First-principles data

C in Fd-3m, Ge on C's site next to Mg on C's site, charge +1, spin 1/2, about Cs symmetry, nucleus: Ge with 4 C at 1.85 to 2.35 Å and 1 Mg at 2.25 Å, part of the defect, 2.45 Å from the atom with the most spin
functional: DD-PBE0 on HSE06 geometries
⁷³Ge quadrupolar coupling constant: -62.7 MHz
local spin population from Voronoi analysis: -0.009 electrons

4H-SiC, substitutional Ge impurity at the Si site paired with a substitutional F impurity at the C site (GeSi–FC), 4H polytype, charge 0, spin 1/2, on the hexagonal site of Si and the quasi-cubic site of C, about C1 symmetry, nucleus: Ge with 3 C at 1.95 to 2.06 Å, part of the defect, 3.53 Å from the atom with the most spin
functional: PBEsol on HSE06 geometries
⁷³Ge quadrupolar coupling constant: -22.1 MHz
local spin population from Voronoi analysis: 0.010 electrons

rutile GeO2 in P42/mnm, Os on Ge's site, charge +1, spin 3/2, about D2h symmetry, nucleus: Ge with 6 O at 1.85 to 1.90 Å, 3.47 Å from the atom with the most spin, mean of 4 alike
functional: r²SCAN on HSE06 geometries
remark: the ground state is unsure
⁷³Ge quadrupolar coupling constant: 14.4 MHz
local spin population from Voronoi analysis: 0.003 electrons

bixbyite Y2O3, substitutional Ge impurity at the Y site paired with a substitutional Ge impurity at the Y site (GeY–GeY), charge +1, spin 1/2, on the Y site with 6 O at a mean 2.28 Å and the Y site with 6 O at a mean 2.28 Å, about C1 symmetry, nucleus: Ge with 4 O at 1.77 to 1.81 Å, part of the defect, 3.89 Å from the atom with the most spin
functional: DD-PBE0 on HSE06 geometries
remark: this charge is never the stable one
⁷³Ge quadrupolar coupling constant: 29.3 MHz
local spin population from Voronoi analysis: 0.001 electrons

HfSiO4 in I41/amd, Ge on Hf's site, charge +1, spin 1/2, about C1 symmetry, nucleus: Ge with 6 O at 1.89 to 2.01 Å, part of the defect, 2.91 Å from the atom with the most spin
functional: DD-PBE0 on HSE06 geometries
remark: the sign means little, as η is near 1
⁷³Ge quadrupolar coupling constant: -25.1 MHz